Crystal & Case & Theory & Remark & Result \\
\hline
H abstraction from HCOOH* forming HCOO* and H* on Ir(211) functionalized with 1.6 acac per nm² & 1.82 nm² cell, acac: acetylacetonate & RPBE//rev-vdW-DF2 & not checked against measurements; the layer rearranges into a lower form than its reference; the layer has a lower arrangement that the search missed; the search may have missed a lower arrangement of the layer & reaction energy (each species adsorbed separately) -1.21 eV \\
fluorine loss from adsorbed SiFCH₃ (SiFCH₃* → SiCH₃* + F*) on the Ni/Si-terminated NiSi(010) slab with bulk axes b < a < c & - & optB88-vdW//rev-vdW-DF2 & not checked against measurements & reaction energy (each species adsorbed separately) -0.31 eV \\
reaction Co(acac)3* → Co(acac)2* + acac* on Al/Co-terminated CoAl(110) & acac: acetylacetonate & rev-vdW-DF2 & this method puts whole depositions too far uphill; the program warned about an electronic state & reaction energy (each species adsorbed separately) -2.08 eV \\
surface reaction CHNH$_{2}$_ads → CNH$_{2}$_ads + H_ads on CoSi$_{2}$(110), Co/Si termination & - & rev-vdW-DF2 & not checked against measurements & reaction energy (each species adsorbed separately) 0.47 eV \\
the reaction Rh(cyclo[CCH2CH2CHCHCH2CH2CH])* → Rh* + cyclo[CCH2CH2CHCHCH2CH2CH]* on Rh(211) precovered with 15.0 O per nm² & 1.07 nm² cell & r²SCAN+rVV10//rev-vdW-DF2 & this method puts whole depositions too far uphill; the surface itself rearranges; the layer rearranges into a higher form than its reference, and a lower one may exist; the search may have missed a lower arrangement of the layer; the slab's lower magnetic state isn't used & reaction energy (each species adsorbed separately) 0.59 eV \\
reaction Hf(NH2)(Cp)* → Hf(Cp)* + NH2* on Hf/N-terminated HfN(100) & - & RPBE//rev-vdW-DF2 & this method puts whole depositions too far uphill & reaction energy (each species adsorbed separately) 0.83 eV \\
surface reaction CH$_{3}$CH$_{2}$CH$_{2}$CH$_{3}$_ads → CH$_{3}$CH$_{2}$CH$_{2}$CH$_{2}$_ads + H_ads on RuAl(110), Al/Ru termination & - & RPBE//rev-vdW-DF2 & not checked against measurements & reaction energy (each species adsorbed separately) 0.18 eV \\
HfSiO$_{4}$ with an amorphous structure & reaction Hf-O + CH3OH → Hf-OCH3 + H-O of one molecule with one Hf-O bond, mean from a sample of 3 typical bonds & rev-vdW-DF2 on r²SCAN+rVV10 geometries & the same calculation in r2SCAN+rVV10 missed its lab check on reaction energies; a learned potential made the glass; the search is unsure in glasses with a metal; at some sites the attacked bond doesn't fully break & reaction energy (from the free gas and the empty glass, negative if favourable) 0.83 eV \\
dissociation of adsorbed SiBr$_{2}$N(CH$_{3}$)$_{2}$ into SiBrN(CH$_{3}$)$_{2}$* and Br* on Si-terminated Mo$_{5}$Si$_{3}$(110) & - & RPBE//rev-vdW-DF2 & not checked against measurements & reaction energy (each species adsorbed separately) -0.86 eV \\
α-Al$_{2}$O$_{3}$(0001) slab with a fluorinated surface holding 10.2 F per nm² & ligand transfer F* + TiCl4 → Cl* + TiFCl3, which hands Cl to a top Al atom (originally bonded to 2 O and 2 F; already with 2 Cl in place of as many F), 1.37 nm² supercell & r²SCAN+rVV10 & not checked against measurements; the ligand ends on another atom; the starting surface has a lower form & reaction energy (from the separated reactants to the separated products) -0.01 eV \\
AlN(10-10) with adsorbed OH (one per top Al) and H (one per top N) & reaction O-H* + Ti(NMe2)4 → O-Ti(NMe2)3* + HNMe2 (first ligand exchange), 0.93 nm² supercell & ωB97M-V//r²SCAN+rVV10 & not checked against measurements; other bonds change too & reaction energy (from the separated reactants to the separated products) -1.49 eV; reaction energy (from the separated reactants to the adsorbed products, before desorption) -1.46 eV; desorption energy of the gaseous product -0.03 eV \\
dissociation of adsorbed CH$_{3}$CH(CH$_{3}$)CH$_{3}$ into CH$_{3}$CH(CH$_{2}$)CH$_{3}$* and H* on Al-terminated NiAl(100) & - & RPBE//rev-vdW-DF2 & not checked against measurements & reaction energy (each species adsorbed separately) -0.29 eV \\
elementary step P(CH$_{3}$)$_{2}$* → PCH$_{3}$* + CH$_{3}$* over Al/Cu-terminated η2-CuAl(001) with lattice axes ordered b < c < a & - & r²SCAN+rVV10//rev-vdW-DF2 & not checked against measurements & reaction energy (each species adsorbed separately) -0.11 eV \\
(110) facet of MgF$_{2}$ & ligand transfer F* + GeCl4 → Cl* + GeFCl3, which hands Cl to a top Mg atom (originally bonded to 5 F), 1.58 nm² supercell & RPBE//r²SCAN+rVV10 & not checked against measurements; the ligand ends on another atom & reaction energy (from the separated reactants to the separated products) 0.62 eV \\
the reaction Si(CH3)2(N(CH3)2)* → Si(CH3)(N(CH3)2)* + CH3* on W(110) & - & rev-vdW-DF2 & not checked against measurements & reaction energy (each species adsorbed separately) -0.57 eV \\
CH$_{3}$OH* dissociation to CH$_{3}$O* + H* on Br/Mo(321) with 6.3 Br atoms/nm² & supercell area of 1.11 nm² & optB88-vdW//rev-vdW-DF2 & not checked against measurements & reaction energy (each species adsorbed separately) -1.36 eV \\